Task: estimate the TASK result for Li2AgIn in F-43m, no. 216 (remark: not checked against measurements).
Answer: ballistic conductance per unit area across the (001) plane 0.771 ×10¹⁵ S/m², ballistic conductance per unit area across the (110) plane 0.748 ×10¹⁵ S/m², ballistic conductance per unit area across the (111) plane 0.770 ×10¹⁵ S/m² and mean ballistic G/A, averaged over all planes 0.762 ×10¹⁵ S/m²

Task: estimate the r2SCAN result for LaOs2B2 in Fddd, no. 70 (r2SCAN-relaxed structure, a < b < c).
Answer: ballistic conductance per unit area across the (111) plane 0.282 ×10¹⁵ S/m²